| Crystal | Space group | Theory | Result |
|---|---|---|---|
| Sc2 Tl1 | P6₃/mmc | DFT-r2SCAN | partial DOS of Sc 3d states at E_F per eV and Sc atom 0.56; partial DOS of Tl 6s states at E_F per eV and Tl atom 0.002; partial DOS of Tl 6p states at E_F per eV and Tl atom 0.079 |
| La2HTe2F | P-6m2 | DFT-r2SCAN | VB1–VB2 splitting 0.00 eV |
| B1 Ba1 Bi1 Se4 | C2/m | DFT-r2SCAN | r2SCAN E_g w/o SOC 1.60 eV |
| Eu1 Sn2 Zn2 | P4/nmm | DFT-r2SCAN | partial DOS of Eu 5d states at E_F per eV and Eu atom 0.14; partial DOS of Eu 4f states at E_F per eV and Eu atom 0.15; partial DOS of Zn 3d states at E_F per eV and Zn atom 0.006; partial DOS of Sn 5s states at E_F per eV and Sn atom 0.032; partial DOS of Sn 5p states at E_F per eV and Sn atom 0.23 |
| Rb2PaI5Cl | I4mm | r²SCAN+rVV10 | average Bader volume of Rb 33.4 Å³; average Bader volume of Pa 21.5 Å³; average Bader volume of I 52.7 Å³; average Bader volume of Cl 38.4 Å³ |
| SrMg2InSi | I4mm | DFT-r2SCAN | absorptive part of the interband relative permittivity at 0.5 eV 7.1; absorptive part of the interband relative permittivity at 0.75 eV 4.2; absorptive part of the interband relative permittivity at 1 eV 6.1; absorptive part of the interband relative permittivity at 1.25 eV 15; absorptive part of the interband relative permittivity at 1.5 eV 18; absorptive part of the interband relative permittivity at 2 eV 23 |
| Cd1 K1 N3 O6 | R3 | DFT-r2SCAN | occupation n_3p per K atom 6.0; band center ε_3p − E_VBM of occupied K states -12.61 eV; occupation n_4d per Cd atom 10; band center ε_4d − E_VBM of occupied Cd states -6.88 eV; occupation n_2p per N atom 2.6; band center ε_2p − E_VBM of occupied N states -6.76 eV |
| Br8 K1 Pu2 Sn1 | P2/m | DFT-HSE06 | calculated energy gap 0.10 eV |
| Ba5 Br2 Ge2 | Cmce | r²SCAN+rVV10 | distance to the convex hull 46 meV/atom; E_coh 3.73 eV per atom; ρ 4.68 g/cm³ |
| Au4 Ca1 In1 Y2 | R3̄m | DFT-r2SCAN | occupation n_5p per In atom 2.6; DOS-weighted average of E − E_F over occupied In 5p states -2.83 eV |
| Co1 Zn3 | P6₃/mmc | DFT-r2SCAN | plasma frequency ω_p 3.65 eV; root-mean-square Fermi velocity 4.07 ×10⁵ m/s; resistivity–mean free path product (ρλ) 16.1 ×10⁻¹⁶ Ω m²; minimum plasma energy ħω_p 2.59 eV; plasma frequency along the direction where it is highest 4.07 eV; product of bulk resistivity and mean free path (ρ_0λ) along the optimal axis 13.2 ×10⁻¹⁶ Ω m² |
| Fe5Pt | Cmmm | DFT-r2SCAN | total magnetic moment per atom 2.46 μB/atom |